formula; space group; case; method; remark; result
Si3N4 on the polar faces of GaN; -; "Si atom (bonded to 4 N at 1.71 to 1.78 Å; 3.4 Å from the defect's centre; 3.2 Å into the amorphous Si3N4 from the interface at the N face (000-1) of GaN) at an N vacancy (charge +3; 4.0 Å into the amorphous Si3N4 from the interface at the N face (000-1) of GaN) in a stack"; HSE06 ΔSCF; "atoms' shifts narrowly missed their lab check; one small model of the interface; the frozen core made Si's shifts 12% too large in test molecules"; core-level Si 2p binding-energy shift (relative to the mean line inside the amorphous Si3N4 without the defect) 1.08 eV
Si(001)–SiO2 interface model 4; -; "Si atom (bonded to 4 O at 1.53 to 1.69 Å; 1.5 Å from the defect's centre; 8.0 Å into the amorphous SiO2 from the other interface) at an O dangling bond (backed by one Si) (charge -1; 7.5 Å into the amorphous SiO2 from the interface) in a stack"; HSE06 ΔSCF; "atoms' shifts narrowly missed their lab check; one small model of the interface; the frozen core made Si's shifts 12% too large in test molecules; includes this model's interface dipole"; core-level Si 2p binding-energy shift (relative to the mean line inside the Si without the defect) 0.90 eV
Si3N4 on the polar faces of Al0.25Ga0.75N; -; "Si atom (bonded to 3 N at 1.71 to 1.77 Å and 1 Se at 2.29 Å; bonded to the added Se; 2.1 Å into the amorphous Si3N4 from the interface at the metal face (0001) of Al0.25Ga0.75N) at an N dangling bond (backed by two Si and one Al) with Se in place of the N (charge +1; spin moment 1 μB; 1.4 Å into the amorphous Si3N4 from the interface at the metal face (0001) of Al0.25Ga0.75N) in a stack"; HSE06 ΔSCF; "atoms' shifts narrowly missed their lab check; one small model of the interface; the mean of any spin-split line; its carriers may lie in a trap of the stack's own; the frozen core made Si's shifts 12% too large in test molecules"; core-level Si 2p binding-energy shift (relative to the same atom without the defect) 0.01 eV
SiO2 on the (001) surface of Si0.75Ge0.25 constrained in plane to the silicon lattice; -; "Si atom (bonded to 1 O at 1.64 Å, 2 Si at 2.33 to 2.35 Å and 1 Ge at 2.39 Å; bonded to the added O; 1.0 Å into the Si0.75Ge0.25 from the interface) at a Si dangling bond (backed by two Si and one Ge, a model of the Pb1 centre) with added OH (charge 0; 0.2 Å into the amorphous SiO2 from the interface) in a stack"; r²SCAN ΔSCF on HSE06 geometries; "atoms' shifts narrowly missed their lab check; one small model of the interface; the alloy is an ordered stand-in; the frozen core made Si's shifts 12% too large in test molecules"; core-level Si 2p binding-energy shift (relative to the same atom without the defect) 0.68 eV
single-layer MoS2 with an amorphous SiO2 overlayer; -; "Si atom (bonded to 3 O at 1.61 to 1.63 Å and 1 Si at 2.42 Å; 1.4 Å from the defect's centre; 3.5 Å into the amorphous SiO2 from the interface) at an O vacancy (charge 0; 2.7 Å into the amorphous SiO2 from the interface) in a stack"; HSE06 ΔSCF on HSE06+D3(BJ) geometries; "atoms' shifts narrowly missed their lab check; one small model of the interface; the frozen core made Si's shifts 12% too large in test molecules"; core-level Si 2p binding-energy shift (relative to the mean line inside the amorphous SiO2 without the defect) -0.61 eV
nitrided SiO2/4H-SiC (polar faces); -; "Si atom (bonded to 4 O at 1.61 to 1.75 Å; 2.5 Å from the defect's centre; 4.6 Å into the amorphous SiO2 from the interface at the Si face (0001) of 4H-SiC) at an O vacancy (charge +1; spin moment 1 μB; 5.4 Å into the amorphous SiO2 from the interface at the C face (000-1) of 4H-SiC) in a stack"; HSE06 ΔSCF; "atoms' shifts narrowly missed their lab check; one small model of the interface; the mean of any spin-split line; the carrier is trapped on other atoms nearby; the frozen core made Si's shifts 12% too large in test molecules; not converged with the cell's size"; core-level Si 2p binding-energy shift (relative to the same atom without the defect) 1.38 eV
Si; -; complex of a substitutional tellurium dopant and a substitutional platinum dopant, charge 0, atom: Si with 1 Pt at 2.31 Å and 3 Si at 2.32 to 2.33 Å, 2.3 Å from the defect; PBEsol ΔSCF on r²SCAN geometries; "such values missed their lab check; the ground state's spin is unsure; one k-point can split like atoms by about 0.3 eV; the frozen core may make Si's shifts 10 to 20% too large"; core-level Si 2p binding-energy shift (relative to the perfect crystal) -0.68 eV
4H-SiC; -; complex of a substitutional nitrogen impurity at the carbon site and carbon on the silicon site, 4H polytype, charge -1, on the Si site with 4 C at 1.88 to 1.89 Å and the C site with 4 Si at 1.88 to 1.90 Å, atom: Si with 1 N at 1.77 Å and 3 C at 1.88 to 1.89 Å, 1.8 Å from the defect; PBEsol ΔSCF on r²SCAN geometries; "such values missed their lab check; the frozen core may make Si's shifts 10 to 20% too large"; "core-level Si 2p binding-energy shift (relative to the same site in the perfect crystal) -0.03 eV; core-level Si 2p binding-energy shift (relative to the mean over Si's sites in the perfect crystal) -0.01 eV"
SiO2 on the (001) surface of Si0.5Ge0.5 constrained in plane to the silicon lattice; -; "Si atom (bonded to 1 O at 1.67 Å, 1 Si at 2.38 Å and 1 Ge at 2.43 Å; 1.4 Å from the defect's centre; 0.6 Å into the Si0.5Ge0.5 from the interface) at an O vacancy (charge 0; 0.2 Å into the Si0.5Ge0.5 from the interface) in a stack"; PBEsol ΔSCF on HSE06 geometries; "atoms' shifts narrowly missed their lab check; one small model of the interface; the alloy is an ordered stand-in; the frozen core made Si's shifts 12% too large in test molecules"; "core-level Si 2p binding-energy shift (relative to the same atom without the defect) -0.64 eV; initial-state part of the Si 2p shift (relative to the same atom without the defect) -0.10 eV; final-state (screening) part of the Si 2p shift (relative to the same atom without the defect) -0.54 eV"
Al1 As1; -; complex of the arsenic vacancy and a substitutional silicon impurity at the aluminum site, charge 0, atom: Si with 3 As at 2.46 Å, part of the defect; HSE06 ΔSCF on r²SCAN geometries; "such values missed their lab check; one k-point can split like atoms by about 0.3 eV; the frozen core may make Si's shifts 10 to 20% too large"; core-level Si 2p binding-energy shift (relative to Si on Al's site at charge +1) -1.61 eV
amorphous SiO2 with an orthorhombic HfO2(100) overlayer; -; "Si atom (bonded to 4 O at 1.60 to 1.67 Å; 2.3 Å from the defect's centre; 1.7 Å into the amorphous SiO2 from the interface) at interstitial H (charge +1; 1.4 Å into the amorphous SiO2 from the interface) in a stack"; PBEsol ΔSCF on HSE06 geometries; "atoms' shifts narrowly missed their lab check; one small model of the interface; the frozen core made Si's shifts 12% too large in test molecules"; "core-level Si 2p binding-energy shift (relative to the mean line inside the amorphous SiO2 without the defect) 0.45 eV; initial-state part of the Si 2p shift (relative to the mean line inside the amorphous SiO2 without the defect) 0.83 eV; final-state (screening) part of the Si 2p shift (relative to the mean line inside the amorphous SiO2 without the defect) -0.38 eV"
amorphous SiO2 with an orthorhombic Hf0.5Zr0.5O2(100) overlayer; -; "Si atom (bonded to 4 O at 1.53 to 1.78 Å; 2.6 Å from the defect's centre; 3.3 Å into the amorphous SiO2 from the interface) at an O vacancy (charge +2; 3.0 Å into the amorphous SiO2 from the interface) in a stack"; r²SCAN ΔSCF on HSE06 geometries; "atoms' shifts narrowly missed their lab check; one small model of the interface; the alloy is an ordered stand-in; the frozen core made Si's shifts 12% too large in test molecules"; core-level Si 2p binding-energy shift (relative to the same atom without the defect) 1.96 eV
pseudomorphic Si0.5Ge0.5 on Si(001); -; "Si atom (bonded to 3 Si at 2.35 to 2.42 Å; 3.5 Å from the defect's centre; 3.4 Å into the Si from the interface) at a Si vacancy (charge -2; 3.4 Å into the Si from the interface) in a stack"; HSE06 ΔSCF; "atoms' shifts narrowly missed their lab check; one small model of the interface; the frozen core made Si's shifts 12% too large in test molecules"; core-level Si 2p binding-energy shift (relative to the same atom without the defect) -0.91 eV
SiO2 with an underlying Si3N4 layer; -; "Si atom (bonded to 3 N at 1.60 to 1.68 Å; 2.1 Å from the defect's centre; 6.6 Å into the amorphous Si3N4 from the interface) at an N vacancy (charge 0; spin moment 1 μB; 6.2 Å into the amorphous Si3N4 from the interface) in a stack"; r²SCAN ΔSCF on HSE06 geometries; "atoms' shifts narrowly missed their lab check; one small model of the interface; the mean of any spin-split line; the frozen core made Si's shifts 12% too large in test molecules"; core-level Si 2p binding-energy shift (relative to the mean line inside the amorphous Si3N4 without the defect) -0.23 eV
β-phase Ga2O3(-201) with an amorphous SiO2 overlayer; -; "Si atom (bonded to 3 O at 1.60 to 1.64 Å and 1 Si at 2.28 Å; 2.6 Å from the defect's centre; 2.5 Å into the amorphous SiO2 from the interface) at an O vacancy (charge 0; 1.3 Å into the amorphous SiO2 from the interface) in a stack"; r²SCAN ΔSCF on HSE06 geometries; "atoms' shifts narrowly missed their lab check; one small model of the interface; the frozen core made Si's shifts 12% too large in test molecules"; core-level Si 2p binding-energy shift (relative to the mean line inside the amorphous SiO2 without the defect) -2.01 eV
amorphous SiO2 on amorphous InGaZnO4 (model 2); -; "Si atom (bonded to 1 F at 1.57 Å and 3 O at 1.59 to 1.61 Å; bonded to the added F; 3.7 Å into the amorphous SiO2 from the interface) at an O vacancy with added 2 F (charge 0; 5.3 Å into the amorphous SiO2 from the interface) in a stack"; HSE06 ΔSCF; "atoms' shifts narrowly missed their lab check; one small model of the interface; the frozen core made Si's shifts 12% too large in test molecules"; core-level Si 2p binding-energy shift (relative to the same atom without the defect) 0.34 eV
HfSiO4 on (001) silicon; -; "Si atom (bonded to 1 O at 1.78 Å and 2 Si at 2.36 to 2.37 Å; 0.0 Å from the defect's centre; 0.3 Å into the Si from the interface) at a Si dangling bond (backed by two Si and one O) (charge -1; 0.3 Å into the Si from the interface) in a stack"; PBEsol ΔSCF on HSE06 geometries; "atoms' shifts narrowly missed their lab check; one small model of the interface; the frozen core made Si's shifts 12% too large in test molecules"; "core-level Si 2p binding-energy shift (relative to the same atom without the defect) -1.24 eV; initial-state part of the Si 2p shift (relative to the same atom without the defect) -0.83 eV; final-state (screening) part of the Si 2p shift (relative to the same atom without the defect) -0.41 eV"
HfO2/SiO2 on strained Si0.5Ge0.5(001) lattice-matched in plane to Si; -; "Si atom (bonded to 1 F at 1.60 Å, 1 O at 1.65 Å, 1 Si at 2.32 Å and 1 Ge at 2.33 Å; bonded to the added F; 0.8 Å into the Si0.5Ge0.5 from the Si0.5Ge0.5/SiO2 interface at the channel's upper face) at a Si dangling bond (backed by one Ge, one O and one Si) with added F (charge 0; 0.2 Å into the Si0.5Ge0.5 from the Si0.5Ge0.5/SiO2 interface at the channel's upper face) in a stack"; HSE06 ΔSCF; "atoms' shifts narrowly missed their lab check; one small model of the interface; the alloy is an ordered stand-in; the frozen core made Si's shifts 12% too large in test molecules"; core-level Si 2p binding-energy shift (relative to the same atom without the defect) 0.93 eV
Si4O5N2 on Si(001); -; "Si atom (bonded to 1 H at 1.60 Å and 3 Si at 2.34 to 2.35 Å; bonded to the added H; 8.8 Å into the Si from the other interface) at interstitial H (charge +1; 8.0 Å into the Si from the interface) in a stack"; HSE06 ΔSCF; "atoms' shifts narrowly missed their lab check; one small model of the interface; the frozen core made Si's shifts 12% too large in test molecules"; core-level Si 2p binding-energy shift (relative to the mean line inside the Si without the defect) 1.17 eV
zinc-blende Si0.5Ge0.5; -; substitutional palladium impurity at the silicon site, an ordered alloy, charge +2, atom: Si with 4 Ge at 2.39 to 2.42 Å, 3.9 Å from the defect; HSE06 ΔSCF on r²SCAN geometries; "such values missed their lab check; one k-point can split like atoms by about 0.3 eV; the frozen core may make Si's shifts 10 to 20% too large"; core-level Si 2p binding-energy shift (relative to the perfect crystal) 0.44 eV
cubic Y2O3; Ia-3; N on O's site next to Si on Y's site, charge +2, on the Y site with 6 O at 2.25 to 2.33 Å, atom: Si with 3 O at 1.67 to 1.68 Å and 1 N at 1.74 Å, part of the defect; r²SCAN ΔSCF; "such values missed their lab check; the frozen core may make Si's shifts 10 to 20% too large"; "core-level Si 2p binding-energy shift (relative to Si on Y's site at charge +1) -0.12 eV; initial-state part of the Si 2p shift (relative to Si on Y's site at charge +1) -0.02 eV; final-state (screening) part of the Si 2p shift (relative to Si on Y's site at charge +1) -0.10 eV"
Si3N4 on (001) silicon; -; "Si atom (bonded to 4 N at 1.72 Å; 2.3 Å from the defect's centre; 1.0 Å into the amorphous Si3N4 from the interface) at interstitial H (charge 0; spin moment 1 μB; 0.3 Å into the Si from the interface) in a stack"; PBEsol ΔSCF on HSE06 geometries; "atoms' shifts narrowly missed their lab check; one small model of the interface; the mean of any spin-split line; the H stays a proton, with its electrons on the stack's own atoms; the frozen core made Si's shifts 12% too large in test molecules; includes this model's interface dipole"; core-level Si 2p binding-energy shift (relative to the mean line inside the Si without the defect) 1.82 eV
Ga1 P1; -; complex of a substitutional silicon impurity at the gallium site and a substitutional cadmium impurity at the gallium site, charge 0, atom: Si with 4 P at 2.24 to 2.29 Å, part of the defect; r²SCAN ΔSCF; "such values missed their lab check; one k-point can split like atoms by about 0.3 eV; the frozen core may make Si's shifts 10 to 20% too large"; "core-level Si 2p binding-energy shift (relative to Si on Ga's site at charge +1) -0.35 eV; initial-state part of the Si 2p shift (relative to Si on Ga's site at charge +1) -0.36 eV; final-state (screening) part of the Si 2p shift (relative to Si on Ga's site at charge +1) 0.01 eV"
HfO2 on (001) silicon; -; "Si atom (bonded to 1 F at 1.61 Å and 3 Si at 2.34 to 2.40 Å; bonded to the added F; 0.7 Å into the Si from the interface) at a Si dangling bond (backed by three Si) with added F (charge 0; 0.1 Å into the amorphous HfO2 from the interface) in a stack"; HSE06 ΔSCF; "atoms' shifts narrowly missed their lab check; one small model of the interface; the frozen core made Si's shifts 12% too large in test molecules"; core-level Si 2p binding-energy shift (relative to the mean line inside the Si without the defect) 1.10 eV